Relaxed structures from a DFT study of these cases:
- an O vacancy with added H near the interface of Si4O5N2 on Si(001)
- an O vacancy near the interface of Si4O5N2 on Si(001)

They can include metastable forms and reference structures, such as a clean host or a free molecule. Learned potentials proposed many of the starting structures, and made any amorphous part.

A periodic cell (H7N22O53Si154, charge +1), relaxed in r2SCAN:
236
Lattice="11.5491 0 0 0 11.5491 0 -0.5436 -0.5228 28.8671" pbc="T T T"
O 10.909 7.299 0.165
O 0.395 11.348 0.296
O 3.302 11.321 0.321
Si 10.301 11.416 0.495
Si 9.294 3.842 0.571
O 5.148 6.022 0.589
Si 4.569 7.534 0.649
Si 4.944 11.251 0.622
Si 2.189 3.555 0.651
Si 5.192 3.282 0.827
Si 9.466 7.448 1.008
Si 2.27 7.584 1.012
Si 1.844 11.348 1.117
Si 9.56 1.786 1.81
O 5.557 8.071 1.831
Si 5.47 5.236 2.034
Si 1.789 5.523 2.019
Si 9.551 9.58 1.96
Si 5.485 1.454 2.134
Si 1.835 1.823 2.23
Si 9.376 5.515 2.23
Si 5.535 9.661 2.282
Si 1.817 9.419 2.375
Si 7.583 1.718 3.261
Si 11.352 1.855 3.41
Si 7.387 5.603 3.416
Si 11.402 5.556 3.426
Si 7.615 9.651 3.388
Si 3.646 5.558 3.501
Si 11.338 9.452 3.512
Si 3.696 1.721 3.627
Si 3.688 9.563 3.734
Si 7.496 3.647 4.732
Si 7.498 7.608 4.703
Si 7.583 -0.068 4.817
Si 11.356 7.496 4.811
Si 11.365 11.444 4.782
Si 3.7 3.684 4.911
Si 11.379 3.7 4.857
Si 3.698 7.51 4.87
Si 3.642 11.444 5.048
Si 9.408 7.53 6.134
Si 9.479 -0.109 6.191
Si 1.748 3.68 6.234
Si 5.644 3.671 6.213
Si 9.415 3.698 6.16
Si 1.737 7.531 6.185
Si 5.64 7.554 6.182
Si 5.658 11.425 6.219
Si 1.67 11.431 6.253
Si 9.422 5.626 7.537
Si 1.715 9.471 7.536
Si 5.621 9.48 7.549
Si 9.448 9.476 7.507
Si 1.728 1.779 7.61
Si 5.629 1.766 7.591
Si 9.458 1.791 7.567
Si 1.748 5.625 7.577
Si 5.65 5.625 7.551
Si 3.684 1.754 8.919
Si 7.541 1.759 8.94
Si 3.7 5.632 8.918
Si 7.537 5.629 8.946
Si 11.357 5.63 8.923
Si 3.656 9.493 8.873
Si 7.542 9.488 8.906
Si 11.362 9.482 8.902
Si 11.369 1.778 8.955
Si -0.167 -0.162 10.307
Si 3.667 -0.166 10.281
Si 7.531 -0.16 10.315
Si -0.169 3.694 10.292
Si 3.691 3.676 10.264
Si 7.527 3.681 10.273
Si -0.168 7.584 10.271
Si 3.669 7.595 10.26
Si 7.539 7.582 10.276
Si 9.442 3.644 11.614
Si 1.775 3.66 11.636
Si 5.608 3.684 11.632
Si 9.469 7.61 11.626
Si 5.597 7.651 11.613
Si 1.771 -0.17 11.683
Si 5.574 -0.16 11.659
Si 9.463 -0.157 11.676
Si 1.751 7.568 11.657
Si 9.489 5.615 12.836
Si 5.558 5.689 12.861
Si 5.57 1.756 13.019
Si 1.775 5.592 12.958
Si 1.755 1.754 13.058
Si 9.449 1.758 13.05
Si 1.803 9.473 13.086
Si 5.616 9.522 13.102
Si 9.457 9.499 13.074
Si 7.541 5.767 14.062
Si -0.2 5.472 14.235
Si 3.71 5.673 14.314
Si -0.181 1.705 14.434
Si 7.494 1.7 14.387
Si 3.683 1.806 14.438
Si -0.154 9.444 14.414
Si 3.719 9.452 14.52
Si 7.557 9.615 14.501
Si 7.346 3.829 15.299
Si -0.11 7.385 15.532
Si 7.542 7.557 15.598
Si 3.633 3.8 15.749
Si -0.199 -0.208 15.845
Si 3.738 -0.114 15.807
Si -0.19 3.627 15.798
Si 3.744 7.475 15.876
Si 7.616 -0.044 16.065
Si 9.164 3.96 16.656
Si 5.646 4.457 16.784
Si 9.506 7.14 16.786
Si 1.697 6.888 16.931
Si 1.757 0.162 17.021
Si 5.79 6.81 16.951
H 1.761 1.661 17.07
Si 1.737 4.39 17.069
Si 5.565 -0.066 17.314
N 9.304 5.471 17.404
Si 9.67 -0.01 17.551
O 8.405 2.757 17.892
O 1.364 7.829 18.241
O 5.352 10.101 18.23
H 9.069 2.098 18.28
O 6.12 3.965 18.332
N 5.609 1.337 18.437
N 9.78 7.658 18.435
O 6.281 6.968 18.512
O 9.521 10.259 18.542
O 1.976 3.709 18.55
Si 6.827 2.569 18.66
Si 9.704 6.027 18.955
Si 1.819 -0.094 19.346
O 11.126 5.436 19.457
Si 9.385 8.937 19.469
N 3.533 -0.131 19.625
O 3.403 8.643 19.578
Si 4.412 9.916 19.57
Si 1.795 8.349 19.703
Si 4.494 1.294 19.812
N 0.995 1.47 19.9
Si 7.13 7.055 19.896
Si 10.813 1.304 19.999
Si 1.887 3.028 20.022
N 7.787 8.662 20.025
O 7.403 2.273 20.119
N 8.481 5.918 20.119
N 1.164 9.965 20.06
N 3.436 2.496 20.575
O 1.346 7.079 20.691
O 7.535 -0.316 20.831
Si 0.426 5.685 20.829
O 10.359 9.001 20.815
O 5.395 9.692 20.831
O 10.563 -0.037 20.853
O 10.1 2.479 20.878
H 6.13 6.82 20.938
O 1.291 4.267 20.973
Si 6.998 9.725 21.094
Si -0.117 10.182 21.194
Si 7.018 1.156 21.275
N 5.338 1.16 21.352
Si 9.001 5.641 21.737
N 10.733 5.856 22.033
H 2.876 0.506 22.101
Si 3.845 1.604 22.096
O 8.6 4.146 22.212
Si 9.229 2.666 22.276
O 7.969 1.65 22.479
O 8.082 6.695 22.548
O 7.307 9.263 22.622
O 0.516 10.423 22.67
Si 7.218 7.805 23.335
O 5.632 7.419 23.369
O 10.175 2.439 23.55
O 3.928 2.051 23.655
Si 10.948 6.156 23.727
H 1.197 4.674 23.768
O 10.791 7.742 24.068
Si 0.999 10.905 24.177
H 7.063 4.37 24.348
N 0.85 5.455 24.309
O 3.221 8.093 24.329
O 2.51 -0.064 24.374
O 9.626 5.529 24.45
O 0.056 0.573 24.648
Si 4.697 7.51 24.692
Si 3.573 1.041 24.933
N 7.829 7.743 24.93
Si 10.477 1.68 24.95
N 0.868 9.486 25.112
N 7.098 4.95 25.174
Si 8.374 6.079 25.33
Si 10.895 8.757 25.34
O 4.914 0.278 25.419
O 4.589 6.027 25.377
O 9.783 9.924 25.418
Si 2.19 8.507 25.535
O 9.195 0.929 25.592
N 5.37 8.62 25.821
O 10.978 2.81 25.974
Si 1.342 5.551 25.967
Si 7.051 8.831 26.042
N 7.266 10.553 26.022
O 3.019 1.952 26.145
Si 5.721 5.145 26.174
O 1.797 7.083 26.204
Si 8.893 11.02 26.238
O 2.47 4.472 26.394
O 2.95 9.387 26.645
Si 5.929 -0.078 26.656
O 10.869 7.921 26.717
N 5.089 3.672 26.796
Si 3.395 3.291 27.022
N 0 5.264 27.013
N 8.865 6.153 26.951
Si 4.442 9.105 27.171
O 6.488 1.3 27.301
Si -0.401 3.626 27.354
O 6.286 6.038 27.419
Si 10.454 6.518 27.43
O 7.449 8.382 27.558
O 9.228 11.016 27.828
Si 6.076 2.753 27.93
N 5.092 10.541 27.878
Si 7.619 6.796 27.955
O 0.722 2.832 28.19
O 4.359 7.89 28.216
O 9.89 3.603 28.333
O 7.43 3.449 28.476
H 1.208 7.307 28.523
N 3.186 2.988 28.734

A periodic cell (H7N22O53Si154, net moment 1 μB), relaxed in r2SCAN:
236
Lattice="11.5491 0 0 0 11.5491 0 -0.5436 -0.5228 28.8671" pbc="T T T"
O 10.905 7.33 0.176
O 0.388 11.348 0.312
O 3.296 11.32 0.335
Si 10.294 11.408 0.528
Si 9.293 3.853 0.585
O 5.135 6.03 0.594
Si 4.938 11.262 0.642
Si 2.208 3.573 0.693
Si 4.559 7.542 0.656
Si 5.203 3.293 0.844
Si 9.462 7.459 1.025
Si 2.264 7.589 1.031
Si 1.839 11.351 1.133
Si 9.554 1.788 1.814
O 5.566 8.08 1.819
Si 5.468 5.248 2.043
Si 1.791 5.531 2.046
Si 9.544 9.582 1.989
Si 5.482 1.462 2.144
Si 1.834 1.825 2.245
Si 9.372 5.521 2.24
Si 5.532 9.664 2.292
Si 1.809 9.423 2.392
Si 7.581 1.712 3.268
Si 11.345 1.848 3.414
Si 7.383 5.607 3.423
Si 11.395 5.551 3.436
Si 7.606 9.649 3.407
Si 3.649 5.558 3.516
Si 11.333 9.445 3.531
Si 3.693 1.714 3.639
Si 3.686 9.555 3.743
Si 7.49 3.642 4.728
Si 7.49 7.603 4.715
Si 7.575 -0.07 4.83
Si 11.346 7.485 4.821
Si 11.355 11.439 4.791
Si 3.692 3.676 4.915
Si 11.364 3.69 4.856
Si 3.693 7.504 4.881
Si 3.638 11.435 5.056
Si 9.398 7.516 6.143
Si 1.731 3.662 6.222
Si 5.641 3.658 6.206
Si 9.403 3.685 6.161
Si 1.727 7.512 6.187
Si 5.633 7.54 6.189
Si 5.649 11.416 6.23
Si 9.47 11.429 6.2
Si 1.662 11.418 6.255
Si 5.642 5.603 7.545
Si 9.406 5.608 7.541
Si 1.7 9.452 7.53
Si 9.436 9.461 7.513
Si 1.712 1.769 7.604
Si 5.619 1.763 7.591
Si 9.445 1.782 7.572
Si 1.728 5.597 7.564
Si 5.609 9.464 7.551
Si 7.527 1.745 8.943
Si 3.667 1.755 8.906
Si 3.681 5.587 8.888
Si 7.521 5.603 8.947
Si 11.344 5.601 8.92
Si 3.639 9.464 8.862
Si 7.527 9.466 8.907
Si 11.352 9.458 8.901
Si 11.357 1.761 8.955
Si 3.651 -0.175 10.235
Si 3.641 7.534 10.214
Si -0.181 -0.185 10.3
Si 7.513 -0.18 10.307
Si -0.185 3.671 10.297
Si 3.667 3.662 10.274
Si 7.509 3.661 10.284
Si -0.183 7.553 10.263
Si 7.518 7.554 10.272
Si 1.776 -0.171 11.645
Si 5.536 -0.185 11.62
Si 9.428 3.616 11.62
Si 5.585 3.655 11.64
Si 1.749 7.513 11.63
Si 5.546 7.58 11.57
Si 9.453 7.567 11.615
Si 9.446 -0.191 11.666
Si 1.75 3.655 11.657
Si 9.477 5.583 12.845
Si 5.559 5.654 12.88
Si 5.543 1.71 13.005
Si 9.425 1.718 13.04
Si 1.725 5.581 13.005
Si 1.837 9.446 12.991
Si 5.528 9.459 13.003
Si 9.43 9.453 13.049
Si 1.731 1.731 13.053
Si 7.546 5.672 14.09
Si -0.259 5.455 14.305
Si 3.697 5.651 14.314
Si -0.088 9.414 14.285
Si 7.459 1.629 14.359
Si -0.205 1.709 14.427
Si 3.656 1.803 14.438
Si 7.423 9.452 14.364
Si 3.69 9.429 14.512
Si 7.388 3.737 15.315
Si -0.12 7.427 15.521
Si 7.588 7.464 15.596
Si -0.258 -0.281 15.736
Si 3.675 -0.116 15.822
Si -0.287 3.603 15.842
Si 3.647 3.796 15.766
Si 7.468 -0.252 15.88
Si 3.77 7.446 15.878
Si 9.554 8.07 16.731
Si 5.698 4.388 16.809
Si 9.08 3.743 16.853
Si 1.696 6.907 16.916
Si 1.641 0.196 16.995
Si 1.695 4.385 17.006
Si 5.833 6.759 16.966
Si 9.429 10.455 16.953
H 1.619 1.69 17.062
Si 5.536 -0.118 17.304
N 9.177 5.232 17.523
O 8.369 2.447 17.755
O 1.403 7.854 18.247
O 5.309 10.059 18.236
O 6.138 3.842 18.332
N 9.732 7.764 18.442
N 5.676 1.254 18.45
O 1.942 3.68 18.511
O 6.265 7.017 18.534
Si 6.973 2.469 18.591
O 9.488 10.437 18.639
Si 9.654 6.07 18.823
Si 1.854 -0.114 19.302
O 11.126 5.602 19.433
Si 9.351 9.037 19.511
N 3.538 -0.088 19.641
Si 4.419 9.944 19.602
Si 1.792 8.393 19.708
O 3.398 8.688 19.652
Si 4.556 1.322 19.792
Si 7.135 7.118 19.904
Si 2.017 3.221 20.031
O 7.442 2.286 20.129
N 8.509 6.051 20.125
N 7.757 8.744 20.067
N 1.15 10.014 20.052
Si 10.8 1.48 20.168
N 1.093 1.566 20.166
N 3.529 2.603 20.564
O 1.328 7.187 20.74
Si 0.395 5.804 20.802
O 1.366 4.427 20.95
O 10.325 9.117 20.864
O 5.389 9.784 20.878
O 7.58 -0.266 20.952
O 10.645 0.097 20.973
H 6.141 6.884 20.956
H 1.307 1.327 21.149
O 10.17 2.621 21.117
Si 6.992 9.79 21.154
Si -0.109 10.248 21.211
Si 7.048 1.223 21.296
N 5.358 1.184 21.359
Si 8.999 5.738 21.715
N 10.737 5.9 22.045
H 2.849 0.677 22.098
Si 3.909 1.704 22.091
O 8.544 4.274 22.266
Si 9.164 2.803 22.41
O 7.919 1.765 22.545
O 8.117 6.782 22.584
O 7.271 9.32 22.687
O 0.587 10.447 22.669
O 5.63 7.434 23.395
Si 7.213 7.85 23.364
O 3.975 2.102 23.667
O 10.06 2.571 23.714
H 1.408 4.962 23.692
Si 10.948 6.195 23.735
O 10.789 7.79 24.064
Si 0.996 10.947 24.187
H 7.045 4.449 24.329
N 0.842 5.491 24.341
O 3.21 8.111 24.348
O 2.497 0.01 24.374
O 9.648 5.577 24.498
O 0.01 0.611 24.589
Si 4.69 7.53 24.71
Si 3.582 1.092 24.938
Si 10.459 1.713 25.017
N 7.82 7.775 24.963
N 0.862 9.531 25.131
N 7.1 4.981 25.186
Si 8.374 6.115 25.347
Si 10.888 8.789 25.343
O 4.902 0.303 25.438
O 4.584 6.044 25.392
O 9.775 9.954 25.432
Si 2.181 8.54 25.553
O 9.201 0.949 25.686
N 5.357 8.641 25.84
O 11.035 2.79 26.05
Si 1.341 5.588 25.993
N 7.255 10.572 26.044
O 3.017 2.002 26.144
Si 7.036 8.851 26.071
Si 5.724 5.169 26.188
O 1.804 7.12 26.241
Si 8.883 11.025 26.278
O 2.475 4.517 26.433
O 2.944 9.435 26.649
Si 5.918 -0.059 26.674
O 10.863 7.943 26.716
N 5.092 3.695 26.811
Si 3.397 3.326 27.045
N -0.006 5.293 27.025
N 8.854 6.181 26.972
Si 4.427 9.129 27.186
O 6.482 1.318 27.314
Si -0.385 3.655 27.397
O 6.279 6.058 27.438
Si 10.445 6.546 27.441
O 7.425 8.404 27.59
Si 6.078 2.774 27.943
N 5.085 10.559 27.895
O 9.208 10.975 27.865
Si 7.61 6.817 27.979
O 0.731 2.872 28.243
O 4.326 7.905 28.218
O 9.895 3.639 28.36
O 7.439 3.462 28.475
H 1.203 7.306 28.542
N 3.195 2.999 28.753

A periodic cell (H7N22O53Si154, net moment 1 μB), relaxed in r2SCAN:
236
Lattice="11.5491 0 0 0 11.5491 0 -0.5436 -0.5228 28.8671" pbc="T T T"
O 10.9 7.366 0.179
O 3.287 11.32 0.332
O 0.38 11.351 0.317
Si 10.286 11.405 0.531
Si 9.286 3.867 0.609
O 5.132 6.037 0.595
Si 4.931 11.265 0.633
Si 2.223 3.579 0.694
Si 4.554 7.549 0.651
Si 5.219 3.306 0.842
Si 9.456 7.469 1.026
Si 2.26 7.595 1.032
Si 1.833 11.355 1.133
Si 9.551 1.791 1.816
O 5.571 8.093 1.803
Si 5.465 5.26 2.046
Si 1.788 5.536 2.046
Si 9.535 9.586 1.999
Si 5.482 1.467 2.136
Si 1.835 1.83 2.242
Si 9.351 5.538 2.255
Si 5.528 9.672 2.288
Si 1.803 9.427 2.393
Si 7.577 1.717 3.268
Si 11.344 1.851 3.412
Si 7.37 5.623 3.439
Si 11.387 5.555 3.435
Si 7.597 9.657 3.413
Si 3.644 5.564 3.518
Si 11.328 9.448 3.534
Si 3.694 1.718 3.635
Si 3.683 9.557 3.741
Si 7.486 3.648 4.73
Si 7.482 7.615 4.726
Si 7.571 -0.061 4.835
Si 11.343 7.487 4.822
Si 11.355 11.444 4.792
Si 3.691 3.679 4.914
Si 11.361 3.693 4.855
Si 3.691 7.509 4.884
Si 3.638 11.439 5.054
Si 9.396 7.521 6.146
Si 1.729 3.665 6.221
Si 5.638 3.661 6.208
Si 9.401 3.688 6.16
Si 1.724 7.516 6.188
Si 5.627 7.547 6.198
Si 5.647 11.421 6.234
Si 9.47 11.434 6.202
Si 1.663 11.422 6.254
Si 5.64 5.605 7.548
Si 9.406 5.61 7.541
Si 1.699 9.456 7.529
Si 9.437 9.465 7.515
Si 1.712 1.772 7.605
Si 5.616 1.767 7.596
Si 9.444 1.786 7.574
Si 1.727 5.599 7.563
Si 5.607 9.47 7.558
Si 7.527 1.749 8.946
Si 3.665 1.759 8.91
Si 3.679 5.588 8.889
Si 7.521 5.604 8.948
Si 11.344 5.602 8.92
Si 3.636 9.468 8.865
Si 7.529 9.469 8.91
Si 11.353 9.461 8.902
Si 11.357 1.764 8.957
Si 3.648 -0.172 10.239
Si 3.639 7.536 10.213
Si -0.179 -0.183 10.301
Si 7.514 -0.177 10.31
Si -0.183 3.673 10.3
Si 3.664 3.666 10.279
Si 7.51 3.664 10.288
Si -0.179 7.554 10.262
Si 7.521 7.555 10.272
Si 5.536 -0.182 11.621
Si 9.431 3.619 11.623
Si 5.584 3.66 11.643
Si 1.75 7.511 11.632
Si 5.547 7.578 11.565
Si 9.457 7.563 11.615
Si 1.775 -0.169 11.652
Si 9.45 -0.188 11.667
Si 1.749 3.656 11.664
Si 9.487 5.584 12.853
Si 5.557 5.66 12.882
Si 5.537 1.713 13.004
Si 9.436 1.721 13.043
Si 1.728 5.582 13.012
Si 1.845 9.444 12.993
Si 5.523 9.457 12.995
Si 9.435 9.452 13.044
Si 1.735 1.732 13.062
Si 7.548 5.677 14.086
Si 7.461 1.641 14.343
Si -0.252 5.45 14.319
Si 3.699 5.65 14.322
Si -0.085 9.406 14.284
Si -0.199 1.718 14.44
Si 3.659 1.799 14.449
Si 7.422 9.442 14.351
Si 3.697 9.428 14.517
Si 7.394 3.742 15.31
Si -0.112 7.426 15.531
Si 7.575 7.463 15.601
Si -0.201 -0.281 15.734
Si 7.435 -0.247 15.85
Si 3.668 -0.124 15.828
Si 3.651 3.795 15.772
Si -0.26 3.605 15.868
Si 3.762 7.447 15.885
Si 9.548 8.037 16.739
Si 9.097 3.745 16.835
Si 5.705 4.378 16.81
Si 9.422 10.437 16.81
Si 1.695 6.916 16.945
H 1.633 1.668 17.021
Si 5.818 6.747 16.967
Si 1.667 0.171 17.056
Si 1.726 4.387 17.057
Si 5.527 -0.118 17.313
N 9.172 5.244 17.502
O 8.381 2.439 17.717
O 5.323 10.056 18.242
O 6.169 3.841 18.331
O 1.384 7.893 18.25
N 5.698 1.254 18.442
O 2.037 3.724 18.544
O 6.255 6.992 18.537
N 9.743 7.749 18.455
Si 6.998 2.461 18.576
O 9.424 10.39 18.65
Si 9.661 6.034 18.827
H 9.572 11.185 19.207
Si 1.842 -0.006 19.398
O 11.128 5.577 19.431
N 3.557 -0.072 19.633
O 3.39 8.694 19.648
Si 9.328 8.91 19.596
Si 4.404 9.956 19.598
Si 1.782 8.414 19.723
Si 4.581 1.329 19.801
Si 7.106 7.05 19.915
Si 2.006 3.124 20.044
N 1.129 1.559 20.051
O 7.512 2.252 20.097
N 8.514 6.024 20.125
N 7.73 8.684 20.095
N 1.159 10.039 20.092
Si 10.954 1.579 20.166
N 3.561 2.583 20.578
O 10.564 0.082 20.715
O 1.321 7.172 20.724
Si 0.417 5.761 20.8
O 7.598 -0.306 20.895
O 1.352 4.377 20.945
O 10.312 9.138 20.89
O 5.377 9.77 20.876
H 6.115 6.793 20.962
O 10.302 2.623 21.217
Si 6.97 9.772 21.158
Si -0.127 10.314 21.191
Si 7.094 1.201 21.27
N 5.413 1.184 21.353
Si 9.007 5.71 21.722
N 10.741 5.886 22.04
H 2.952 0.58 22.097
Si 3.934 1.666 22.087
O 8.549 4.241 22.253
Si 9.213 2.786 22.425
O 7.997 1.706 22.51
O 8.114 6.771 22.568
O 7.271 9.314 22.687
O 0.445 10.602 22.677
O 5.633 7.428 23.387
Si 7.215 7.838 23.361
O 3.987 2.102 23.659
Si 10.952 6.189 23.729
O 10.03 2.598 23.784
H 1.264 4.77 23.756
O 10.797 7.781 24.065
Si 0.956 11.009 24.198
H 7.061 4.433 24.342
N 0.847 5.486 24.336
O 3.214 8.121 24.322
O 2.467 0.042 24.37
O 9.641 5.578 24.483
O 0.001 0.656 24.706
Si 4.686 7.529 24.697
Si 3.573 1.107 24.925
N 7.819 7.773 24.959
Si 10.42 1.741 25.084
N 0.854 9.55 25.084
N 7.104 4.983 25.188
Si 8.379 6.115 25.348
Si 10.885 8.803 25.329
O 4.88 0.297 25.434
O 4.584 6.046 25.387
O 9.767 9.965 25.418
Si 2.175 8.562 25.512
O 9.162 0.957 25.724
N 5.348 8.636 25.832
Si 1.343 5.603 25.989
N 7.241 10.568 26.039
O 3.017 2.022 26.135
O 10.95 2.835 26.119
Si 7.026 8.848 26.065
Si 5.724 5.174 26.183
O 1.783 7.145 26.201
Si 8.867 11.018 26.283
O 2.479 4.538 26.442
O 2.934 9.446 26.621
Si 5.901 -0.062 26.665
O 10.86 7.974 26.714
N 5.097 3.701 26.81
Si 3.4 3.338 27.042
N 0.009 5.327 27.047
N 8.864 6.192 26.972
Si 4.411 9.129 27.172
O 6.462 1.313 27.311
Si -0.385 3.702 27.446
O 6.282 6.06 27.436
Si 10.45 6.577 27.445
O 7.419 8.406 27.584
Si 6.09 2.777 27.933
N 5.072 10.553 27.888
O 9.195 10.946 27.87
Si 7.612 6.821 27.976
O 0.75 2.888 28.239
O 4.298 7.905 28.204
O 7.478 3.442 28.434
O 9.944 3.726 28.472
H 1.208 7.314 28.539
N 3.209 3.006 28.753

A periodic cell (H7N22O53Si154, net moment 1 μB), relaxed in r2SCAN:
236
Lattice="11.5491 0 0 0 11.5491 0 -0.5436 -0.5228 28.8671" pbc="T T T"
O 10.903 7.31 0.171
O 3.303 11.328 0.34
O 0.395 11.354 0.315
Si 10.301 11.405 0.528
Si 9.289 3.849 0.575
O 5.15 6.032 0.6
Si 4.946 11.263 0.638
Si 2.203 3.582 0.71
Si 4.572 7.543 0.661
Si 5.193 3.294 0.844
Si 9.462 7.456 1.017
Si 2.274 7.592 1.026
Si 1.846 11.358 1.134
Si 9.564 1.789 1.81
O 5.566 8.079 1.837
Si 5.478 5.246 2.044
Si 9.557 9.577 1.986
Si 5.49 1.462 2.142
Si 1.801 5.542 2.054
Si 9.384 5.519 2.232
Si 1.844 1.828 2.253
Si 5.542 9.668 2.291
Si 1.821 9.426 2.388
Si 7.592 1.717 3.261
Si 11.353 1.852 3.413
Si 7.398 5.605 3.419
Si 11.404 5.558 3.436
Si 7.62 9.651 3.401
Si 3.663 5.565 3.518
Si 11.346 9.447 3.527
Si 3.706 1.717 3.64
Si 3.697 9.563 3.742
Si 7.507 3.644 4.724
Si 7.508 7.605 4.707
Si 7.593 -0.065 4.821
Si 11.362 7.491 4.82
Si 11.371 11.443 4.787
Si 3.71 3.682 4.913
Si 11.379 3.695 4.852
Si 3.711 7.512 4.879
Si 3.654 11.441 5.056
Si 9.414 7.523 6.139
Si 9.487 -0.113 6.194
Si 1.748 3.668 6.218
Si 5.66 3.664 6.201
Si 9.421 3.691 6.156
Si 1.746 7.519 6.184
Si 5.654 7.548 6.183
Si 5.671 11.424 6.221
Si 1.679 11.424 6.252
Si 5.664 5.61 7.537
Si 9.427 5.614 7.534
Si 1.726 9.459 7.527
Si 5.639 9.475 7.541
Si 9.458 9.469 7.506
Si 1.734 1.776 7.599
Si 5.643 1.769 7.585
Si 9.467 1.788 7.566
Si 1.749 5.603 7.559
Si -0.169 1.768 8.948
Si 3.693 1.763 8.898
Si 7.551 1.754 8.938
Si 3.706 5.595 8.879
Si 7.543 5.612 8.939
Si 11.364 5.609 8.912
Si 3.673 9.479 8.852
Si 7.553 9.478 8.902
Si 11.376 9.467 8.892
Si 3.684 -0.162 10.232
Si 3.681 7.549 10.196
Si -0.151 -0.177 10.292
Si 7.543 -0.169 10.303
Si -0.16 3.679 10.288
Si 3.697 3.67 10.265
Si 7.534 3.671 10.277
Si -0.157 7.563 10.251
Si 7.547 7.564 10.261
Si 1.807 -0.16 11.637
Si 5.57 -0.172 11.62
Si 9.454 3.625 11.611
Si 1.779 3.665 11.641
Si 5.613 3.662 11.638
Si 1.788 7.547 11.598
Si 5.582 7.587 11.563
Si 9.48 7.585 11.605
Si 9.479 -0.185 11.658
Si 9.514 5.598 12.826
Si 5.6 5.661 12.877
Si 1.768 1.744 13.043
Si 5.575 1.723 13.012
Si 9.453 1.727 13.03
Si 1.803 5.616 12.952
Si 1.859 9.46 12.986
Si 5.551 9.466 12.991
Si 9.45 9.465 13.049
Si 7.593 5.672 14.09
Si -0.172 5.536 14.232
Si 3.739 5.665 14.31
Si -0.069 9.447 14.283
Si 7.499 1.599 14.365
Si -0.174 1.707 14.408
Si 3.686 1.798 14.441
Si 7.437 9.464 14.357
Si 3.716 9.438 14.497
Si 7.473 3.707 15.319
Si -0.078 7.462 15.524
Si 7.625 7.48 15.585
Si -0.025 3.67 15.726
Si -0.235 -0.258 15.751
Si 3.652 -0.126 15.815
Si 3.735 3.801 15.752
Si 7.443 -0.267 15.91
Si 3.805 7.463 15.87
Si 9.384 4.105 16.509
Si 9.585 8.104 16.736
Si 5.789 4.394 16.784
Si 5.867 6.77 16.949
Si 1.737 6.941 16.927
Si 9.432 10.475 16.95
Si 1.653 0.178 17.037
H 1.653 1.678 17.015
Si 1.841 4.428 17.054
Si 5.464 -0.141 17.333
N 9.161 5.35 17.492
O 8.186 2.027 17.759
O 1.39 7.88 18.238
H 8.901 1.655 18.311
O 6.212 3.807 18.286
O 5.223 10.039 18.252
N 5.54 1.228 18.492
O 2.012 3.722 18.533
O 6.271 7.017 18.519
N 9.738 7.816 18.453
Si 6.84 2.368 18.646
O 9.457 10.472 18.637
Si 9.658 6.137 18.842
Si 1.757 -0.031 19.38
O 11.1 5.594 19.41
Si 9.327 9.081 19.531
Si 4.339 9.938 19.635
N 3.458 -0.112 19.692
Si 1.733 8.408 19.724
O 3.343 8.667 19.7
Si 4.455 1.287 19.862
Si 7.119 7.137 19.901
N 1.014 1.546 19.988
Si 1.907 3.098 20.028
N 8.495 6.062 20.11
N 7.725 8.765 20.057
N 1.078 10.023 20.055
Si 10.845 1.47 20.24
O 7.356 2.295 20.168
N 3.447 2.559 20.602
O 1.277 7.163 20.719
Si 0.373 5.76 20.793
O 1.274 4.356 20.927
H 6.117 6.889 20.942
O 10.273 9.135 20.892
O 5.346 9.775 20.883
O 7.522 -0.253 20.958
O 10.598 0.1 21.057
O 10.169 2.632 21.151
Si 6.947 9.799 21.155
Si -0.143 10.258 21.248
Si 6.981 1.225 21.348
N 5.295 1.172 21.414
Si 8.975 5.729 21.709
N 10.707 5.888 22.034
Si 3.816 1.674 22.132
H 2.803 0.617 22.151
O 8.505 4.269 22.251
Si 9.144 2.802 22.419
O 7.893 1.766 22.567
O 8.089 6.785 22.562
O 7.24 9.318 22.683
O 0.575 10.386 22.701
O 5.61 7.426 23.396
Si 7.191 7.847 23.357
O 3.906 2.108 23.702
O 10.012 2.595 23.75
H 1.221 4.741 23.747
Si 10.932 6.187 23.721
O 10.796 7.776 24.072
Si 0.979 10.935 24.196
H 7.025 4.442 24.329
N 0.831 5.479 24.319
O 2.477 -0.014 24.427
O 3.197 8.123 24.356
O 9.622 5.576 24.478
O -0.016 0.603 24.564
Si 4.673 7.533 24.711
Si 3.555 1.083 24.963
Si 10.451 1.709 25.017
N 7.806 7.771 24.953
N 7.08 4.98 25.182
N 0.846 9.531 25.163
Si 8.357 6.111 25.339
O 4.895 0.308 25.44
O 4.565 6.051 25.404
Si 10.879 8.78 25.351
O 9.76 9.94 25.434
Si 2.165 8.536 25.562
O 9.204 0.947 25.711
N 5.349 8.645 25.837
O -0.477 2.767 26.049
Si 1.324 5.572 25.974
N 7.25 10.574 26.044
Si 7.029 8.852 26.063
O 3.006 1.976 26.192
Si 5.707 5.17 26.187
O 1.775 7.105 26.221
Si 8.88 11.019 26.282
O 2.454 4.498 26.421
Si 5.914 -0.055 26.67
O 10.847 7.934 26.724
O 2.931 9.405 26.678
N 5.077 3.697 26.815
N -0.014 5.278 27.023
N 8.844 6.173 26.965
Si 3.384 3.322 27.051
Si 4.427 9.126 27.189
O 6.479 1.321 27.317
Si -0.39 3.642 27.393
O 6.271 6.056 27.437
Si 10.435 6.53 27.434
O 7.422 8.402 27.582
Si 6.064 2.774 27.942
N 5.083 10.56 27.893
O 9.205 10.957 27.871
Si 7.604 6.815 27.971
O 4.353 7.908 28.232
O 0.705 2.873 28.28
O 9.861 3.615 28.315
O 7.413 3.468 28.5
H 1.207 7.302 28.537
N 3.183 3.016 28.765
